DFT results

| crystal | space group | case | method | result |
|---|---|---|---|---|
| Co3MnHf2 | R-3m | hydrogen interstitial | r²SCAN | binding energy (BE) of one additional H atom -0.08 eV; effective volume of one added hydrogen atom 2.9 Å3; change in total magnetization of the cell upon insertion of one H atom 0.18 μ_B; total moment difference M_tot(host) − M_tot(host + one H atom) -0.18 μ_B |
| Ga4CuCo3 | P4/mmm | - | r2SCAN+rVV10 | B_0 172 GPa |
| In8Ge7O28C | Cm | - | revTPSS | V/N 12.6 Å³/atom |
| Zn2Ca3As2Se2 | R-3m | - | r2SCAN+rVV10 | shear modulus G 39 GPa; Young's modulus (Y) 97 GPa |
| Ga2GeS | I-42d | - | HSE06 | calculated E_g^dir 1.65 eV; calculated energy gap including spin-orbit interaction 1.62 eV |
| V8Hf3PdO24 | P-1 | - | HSE06 | ΔH_f -2.67 eV atom⁻¹ |
| In5LiSe8 | P4_332 | - | r2SCAN+rVV10 | B_0 58 GPa |
| Hg23Mg7CuGdTe32 | Cm | - | r2SCAN+rVV10 | V/N 34.3 Å³/atom |